Calculated properties

Calculations on intact Si–O bond near the amorphous HfO2/amorphous SiO2 interface (1.3 Å into the amorphous SiO2 from interface 1, total charge 0, reaction: among the atoms of Si-O + HCl, a step that breaks Cl-H and forms O-H and Si-Cl) with r²SCAN (remark: one path at one site in one model; not checked against measurements) yield a relative energy of the initial state (zero: separated neutral site and HCl gas molecule) of 0.44 eV and an energy change from the isolated neutral site and gaseous HCl to the final state of 2.98 eV. Calculations on Ru_Al at the (211) twin boundary in θ-CuAl2 (1.36 solute atoms per nm²) with PBEsol + Landauer transport (remark: the same calculation in r2SCAN missed its lab check on pure metals' clean boundaries; may include another fault beside the boundary; may not be converged) yield a solute-induced increase in specific grain boundary resistance of 0.166 fΩ m², a resistance-area product of 1.03 fΩ m², an average electron reflection coefficient of 50.5 % and a Landauer conductance per unit cross-sectional area of 0.4888 ×10¹⁵ S/m². With LAK on r²SCAN geometries, we obtain for α-Ga2O3:Ce (R-3c) with 1.56% of Ga replaced by Ce (6.5 × 10^20 cm^-3) (periodic array of neutral dopants, at the undoped r2SCAN lattice, no spin-orbit coupling) (remark: not checked against measurements; dopant states pin the Fermi level, so the carrier count is an estimate) a doping-induced valence band edge shift (aligned at the host cores) of -0.015 eV, a band-unfolding weight of the VBM state of 91 %, a VBM weight on Ce of 0.3 %, an exchange splitting of the valence band maximum (minority minus majority spin) of 0.001 eV, a ΔE_CBM (doped minus undoped, host cores aligned) of 0.069 eV and a spectral weight retained by the conduction band edge of 95 %. With rev-vdW-DF2, we obtain for H abstraction from BH3* forming BH2* and H* on Rh(211) functionalized with 1.7 acac per nm² (1.78 nm² cell, acac: acetylacetonate) a length of the breaking B-H bond in the transition state of 1.75 Å, a rigid-slab imaginary frequency at the first-order saddle point, given as a positive number of 333 cm-1, a transition-state net Bader charge of the adsorbate of -0.10 e and a ZPE difference between transition state and initial state of -0.10 eV. Calculations on Ir(CH2CHCH2)3* → Ir(CH2CHCH2)2* + CH2CHCH2* on Ir(211) with 2.2 CH2CHCH2/nm² preadsorbed (1.82 nm² cell) with r²SCAN+rVV10//rev-vdW-DF2 (remark: the same calculation in rev-vdW-DF2 missed its lab check on clean surfaces' barriers) yield an activation energy (Ea) relative to the adsorbed reactant state of 0.56 eV, an energy of the activated complex relative to the reactant in the gas phase of -2.78 eV and an ETS(covered) − ETS(clean), both relative to the gas phase of 3.31 eV. Calculations on Ti(CH3)Cl3 adsorbed on Si-terminated C54-TiSi2(111) precovered with 10.3 Cl per nm² (1.36 nm² cell) with rev-vdW-DF2 (remark: the surface itself rearranges; the layer rearranges into a lower form than its reference; it may split as it lands; the layer has a lower arrangement that the search missed; may include a further rebuilding of the surface) yield a Ti-C bond length of the adsorbed species of 2.04 Å, a C-H bond length of the adsorbed species of 1.10 Å and a max. Ti-Cl bond length (adsorbate) of 2.20 Å. Calculations on the etch step (*Si)(*SiH)2Si• + Br2(g) → (*Si)(*SiH)2SiBr + Br(g) (the dangling bond taking Br from Br2) on (110)-oriented silicon in which every top surface atom carries one H atom (1.25 nm² cell) with HSE06-D3(BJ)//r²SCAN+rVV10 (remark: not checked against measurements) yield an E_des of the gaseous product of 0.46 eV. Calculations on a Hg atom occupying a Hf lattice site in m-HfO2 (charge -1, spin 1/2, about C1 symmetry, nucleus: O with 2 Hf at 2.06 to 2.08 Å and 1 Hg at 2.21 Å, with the most spin) with HSE yield a l = 1 component of the spin population in the atom's PAW sphere of 0.324 electrons.